Computed values

## α-dinickel diphosphate
r2SCAN+U results
bulk over shear modulus: 2.06
longitudinal sound speed: 7.44 km/s
transverse sound speed: 4.04 km/s
mean sound speed: 4.51 km/s
Debye temperature: 608 K
minimum lattice thermal conductivity: 1.8 W/(m K)

## Sr2Cu4AsP3 (P-4m2)
r2SCAN meta-GGA results
remark: metallic, and in good metals electrons carry most of the heat
bulk over shear modulus: 2.06
longitudinal sound speed: 5.10 km/s
transverse sound speed: 2.77 km/s
mean sound speed: 3.09 km/s
Debye temperature: 357 K
minimum lattice thermal conductivity: 0.89 W/(m K)